First-principles data

When Ru3Si2V in No. 164 is calculated with r2SCAN (remark: the magnetic order is undecided), the magnetic moment is 0.17 μB per atom.

We ran r2SCAN on MnRu3Si4 in R3 and found that its magnetic moment is 0.39 μB per atom.

When ordered MnSn0.5Ge0.5 in No. 2 is calculated with r2SCAN (remark: the magnetic order is undecided), the magnetic moment is 1.46 μB per atom.

When Mn2FeCo in P4/mmm is calculated with r2SCAN, the magnetic moment is 0.00 μB per atom.

When LaNi6Cr7O18 in R-3 is calculated with HSE06, the magnetic moment is 0.00 μB per atom.

We ran r2SCAN on C14CaS4Ti2 in No. 2 (remark: the magnetic order is undecided) and found that its magnetic moment is 0.00 μB per atom.

We ran r2SCAN on La2CoN3 in Immm and found that its magnetic moment is 0.35 μB per atom.

When BiScTe3 in Pnma is calculated with r²SCAN+rVV10, the magnetic moment is 0.00 μB per atom.

We ran r²SCAN+U on NiO3Pd2 in No. 166 and found that its magnetic moment is 0.02 μB per atom.

When (NH4)2Rb3Al4TaF22 in P1 is calculated with HSE06, the magnetic moment is 0.00 μB per atom.

We ran r²SCAN+rVV10 on AuBaNSr in No. 63 and found that its magnetic moment is 0.00 μB per atom.

We ran r²SCAN+rVV10 on Pt2Sb3V in No. 187 and found that its magnetic moment is 0.00 μB per atom.

We ran r²SCAN+U on CuGeMnNaO4 in No. 82 and found that its magnetic moment is 0.00 μB per atom.

When Cr2FeP3 in P21/c is calculated with r2SCAN, the magnetic moment is 0.87 μB per atom.

When O6Sn2Ta in No. 52 is calculated with r²SCAN+rVV10, the magnetic moment is 0.00 μB per atom.

When MgCdGe2P4 in P2221 is calculated with HSE06, the magnetic moment is 0.00 μB per atom.

When Cs8Ga7H4MnO20 in No. 1 is calculated with r²SCAN+rVV10, the magnetic moment is 0.00 μB per atom.

When ORh2S2 in No. 154 is calculated with r²SCAN+rVV10, the magnetic moment is 0.00 μB per atom.

When C2Mn2Ti2W in No. 139 is calculated with PBEsol, the magnetic moment is 0.22 μB per atom.

We ran r2SCAN on Fe4LaSi2 in No. 129 and found that its magnetic moment is 0.67 μB per atom.

When HgMg2Te4Zn in No. 82 is calculated with r²SCAN+rVV10, the magnetic moment is 0.00 μB per atom.

We ran r2SCAN on B3CoTa3 in No. 63 (remark: the magnetic order is undecided) and found that its magnetic moment is 0.00 μB per atom.

We ran r2SCAN on C2La2Rh3 in No. 12 and found that its magnetic moment is 0.00 μB per atom.

We ran r2SCAN on Ge4Mn3MoSm2 in No. 6 (remark: 4f moments left out; the magnetic order is undecided) and found that its magnetic moment is 0.00 μB per atom.